LiSn2IBr4 (C2/m, #12) by r²SCAN+rVV10 → effective mass of electrons 0.57 m_e
SrCuScSe3 (Pnma, #62) by r²SCAN → effective mass of electrons 0.82 m_e
Ca2CoWO6 (R3, #146) by r²SCAN+U → effective mass of electrons 2.60 m_e
Li12Mo5O17 (P-1, #2) by r²SCAN+U → effective mass of electrons 5.00 m_e
Bi2MnTiO6 (R3, #146) by r²SCAN+U → effective mass of electrons 1.40 m_e
Ti3Pd4Sb4 (I-42m, #121) by r²SCAN → effective mass of electrons 1.60 m_e
Ba2BiCl (R-3m, #166) by r²SCAN+rVV10 → effective mass of electrons 0.42 m_e
Li3TaO4 (P2/c) by r²SCAN → effective mass of electrons 1.60 m_e
LiPbAuS2 (P2/c, #13) by r²SCAN → effective mass of electrons 0.33 m_e
BiAu5S4 (P-1) by r²SCAN → effective mass of electrons 0.35 m_e
K2MgSiO4 (Pca2_1, #29) by r²SCAN → effective mass of electrons 0.46 m_e
CuMg2(PO4)2 (P-1, #2) by r²SCAN → effective mass of electrons 28.00 m_e
Li2CaZrSe4 (P2/m) by r²SCAN → effective mass of electrons 0.55 m_e
YSc3Se6 (P2_1/m, #11) by r²SCAN → effective mass of electrons 0.83 m_e
Cs3Te2S (P-62m, #189) by r²SCAN+rVV10 → effective mass of electrons 0.31 m_e
C12H8B2Br2O2 (P2_1/c, #14) by r²SCAN+rVV10 → effective mass of electrons 4.00 m_e
CaPb2SnS4 (P2/m, #10) by r²SCAN+rVV10 → effective mass of electrons 0.16 m_e
C19H16N2O4 (P1, #1) by r²SCAN+rVV10 → effective mass of electrons 7.10 m_e
Mg10Si3O14(OH)4 (Pnnm, #58) by r²SCAN → effective mass of electrons 0.41 m_e
RbSbSiS4 (P2_1/m, #11) by r²SCAN+rVV10 → effective mass of electrons 0.61 m_e
C9H11N3O2 (P-1, #2) by r²SCAN+rVV10 → effective mass of electrons 15.00 m_e
post-aragonite SrCO3 by r²SCAN → effective mass of electrons 2.80 m_e
TlAcTa2O7 (P4/mmm, #123) by r²SCAN → effective mass of electrons 0.57 m_e
K2SiS4 (C2/m, #12) by r²SCAN+rVV10 → effective mass of electrons 1.40 m_e
KZnInF6 (P-31c, #163) by r²SCAN → effective mass of electrons 0.64 m_e
Er5Ru2O12 (C2/m, #12) by r²SCAN → effective mass of electrons 7.10 m_e
C16H12Cl4N2 (P2_1/c, #14) by r²SCAN+rVV10 → effective mass of electrons 25.00 m_e
RbCuGa2Br8 (P-3, #147) by r²SCAN+rVV10 → effective mass of electrons 0.38 m_e
KLiPa2S5 (I4/mcm) by r²SCAN → effective mass of electrons 7.70 m_e
NaMnAs (P4/nmm, #129) by r²SCAN → effective mass of electrons 1.40 m_e
KBaPSe4 (Pnma, #62) by r²SCAN+rVV10 → effective mass of electrons 0.67 m_e
SrMgHgF6 (P-31c, #163) by r²SCAN → effective mass of electrons 0.75 m_e